DFT results

Compound  Symmetry  Case  Functional  Remark  Result
TiMo$_2$Ru  No. 216  pressure: 9 GPa  r2SCAN meta-GGA  doubtful  electronic DOS in a window of about ±0.2 eV centered on the Fermi energy 0.482 states/eV per atom
MnRuP$_4$  No. 10  -  PBEsol+SOC  -  electronic DOS in a window of about ±0.2 eV centered on the Fermi energy 0.365 states/eV per atom; largest on-site spin moment 1.021 μ_B; magnitude of the largest atomic orbital magnetic moment 0.020 μ_B
GeSi$_6$C  No. 156  -  WC  -  electronic DOS in a window of about ±0.2 eV centered on the Fermi energy 0.102 states/eV per atom
MnPd2Pb  Fm-3m  +2.4% biaxial strain in the (001) plane  r2SCAN meta-GGA  -  electronic DOS in a window of about ±0.2 eV centered on the Fermi energy 0.457 states/eV per atom; mean magnitude of the group velocity on the Fermi surface 7.010 10⁵ m/s; spin polarization around the Fermi energy -0.54 %; largest on-site spin moment 4.387 μ_B; average in-plane stress (tensile positive) 1.149 GPa
La$_2$Ir$_2$Ni  No. 71  +1.5% isotropic strain within the (001) plane  HSE06 hybrid DFT  -  electronic DOS in a window of about ±0.2 eV centered on the Fermi energy 0.377 states/eV per atom; strain energy 6.527 meV/atom; average in-plane stress (tensile positive) 3.216 GPa
Ca$_2$PdRh  No. 225  lattice parameters set to Ca$_2$PdAu values  revTPSS  -  electronic DOS in a window of about ±0.2 eV centered on the Fermi energy 0.400 states/eV per atom
Ti$_2$VB$_6$  No. 191  -  DFT (PBEsol)  -  electronic DOS in a window of about ±0.2 eV centered on the Fermi energy 0.262 states/eV per atom; G$_H$ 263.1 GPa; Young's modulus E in the Hill approximation 598.9 GPa; elastic modulus C$_{11}$ 683.1 GPa; elastic modulus C$_{12}$ 88.16 GPa; elastic modulus C$_{13}$ 124.0 GPa
ZrTiSi  No. 139  -  SCAN  -  electronic DOS in a window of about ±0.2 eV centered on the Fermi energy 0.917 states/eV per atom
Ti$_2$In  No. 63  -0.75% isotropic strain within the (001) plane  DFT (PBEsol)  -  electronic DOS in a window of about ±0.2 eV centered on the Fermi energy 1.010 states/eV per atom; strain energy 1.553 meV/atom; average in-plane stress (tensile positive) -1.960 GPa
Fe2GaGe  Fm-3m  -  DFT (PBEsol)  -  electronic DOS in a window of about ±0.2 eV centered on the Fermi energy 0.942 states/eV per atom; mean magnitude of the group velocity on the Fermi surface 2.826 10⁵ m/s; G$_H$ 88.04 GPa; Young's modulus E in the Hill approximation 231.6 GPa; elastic modulus C$_{11}$ 322.3 GPa; elastic modulus C$_{12}$ 152.3 GPa
BaMnN$_3$  No. 63  -  HISS+SOC  -  electronic DOS in a window of about ±0.2 eV centered on the Fermi energy 0.147 states/eV per atom
TiSTe  No. 187  pressure: 4.5 GPa  r2SCAN meta-GGA  -  electronic DOS in a window of about ±0.2 eV centered on the Fermi energy 0.680 states/eV per atom; spin polarization around the Fermi energy 30.43 %; largest on-site spin moment 0.180 μ_B
CoRu$_3$  No. 12  -  DFT-LDA  -  electronic DOS in a window of about ±0.2 eV centered on the Fermi energy 1.160 states/eV per atom; mean magnitude of the group velocity on the Fermi surface 4.371 10⁵ m/s
MgSn$_5$  No. 189  +0.75% axial strain in the [0001] direction  optB88-vdW  -  electronic DOS in a window of about ±0.2 eV centered on the Fermi energy 0.535 states/eV per atom; strain energy 0.333 meV/atom; uniaxial stress (+ tensile, − compressive) 0.365 GPa
Ni$_2$SnSb  No. 187  -  DFT (PBEsol)  -  electronic DOS in a window of about ±0.2 eV centered on the Fermi energy 0.489 states/eV per atom; mean magnitude of the group velocity on the Fermi surface 6.592 10⁵ m/s; direction-averaged ω$_p$ 6.321 eV; free-carrier plasma energy in the ab plane 6.960 eV; c-axis unscreened plasma energy 4.791 eV; direction-averaged ρλ 9.419 10⁻¹⁶ Ω m²
ZrTiAs2  P63mc  -  HSE06 hybrid DFT  -  electronic DOS in a window of about ±0.2 eV centered on the Fermi energy 0.277 states/eV per atom